DFT results

With RPBE//rev-vdW-DF2, we obtain for the reaction 2 ScSi(s) + Si2Cl6(g) → 2 ScCl3(s) + 4 Si(s) (remark: not checked against measurements) an electronic contribution to the reaction energy of -3.87 eV, a ΔrG at 200 °C, pi = 1 bar for every gas of -2.81 eV, a ΔrG at 300 °C, pi = 1 bar for every gas of -2.60 eV and a ΔrG at 400 °C, pi = 1 bar for every gas of -2.41 eV.
Calculations on an In atom (bonded to 5 O; 3.82 Å from the defect) at an O vacancy holding one H (charge +1; as H on metal; the missing O was bonded to 3 In and 1 Ga; nearest metals Ga at 1.9 Å, In at 2.1 Å, In at 2.3 Å, In at 2.7 Å and In at 3.6 Å) in amorphous InGaO_x (In/Ga = 1/2) with r2SCAN meta-GGA (remark: such values missed their lab check, which had only other elements; a learned potential made the glass) yield a ¹¹⁵In NQCC (C_Q) of -64 MHz and an EFG asymmetry parameter η of 0.80.
With DD-r2SCAN, we obtain for the Li_Ga–Fe_Ga pair in β-Ga₂O₃ (most stable configuration of each charge state) (remark: the supercell may bias an open shell's anisotropy; not checked against measurements) a rate of change of the formation energy with equibiaxial tensile strain in (001), charge -2, Fermi level at the top of the valence band of -95 meV/% and a first derivative of the defect formation energy with respect to tensile strain, [100] uniaxial stress, q = -2, Fermi level pinned at the top of the valence band of -17 meV/%.
Calculations on a surface Ti atom (bonded to 5 N, and to Cl of the adsorbate; 0.1 Å below the adsorbate-free surface's top heavy atom; one of 2 alike) beside intact adsorbed SiCl2 on bare TiN(100) (coverage 0.86 per nm²) with RPBE ΔSCF on r2SCAN+rVV10 geometries (remark: its lab check passed, but had no case like this; its calibration, in a metal, may not carry over) yield a Ti 2p3/2 core-level binding energy (CLBE, Fermi-level reference, aligned to one measured peak) of 454.76 eV.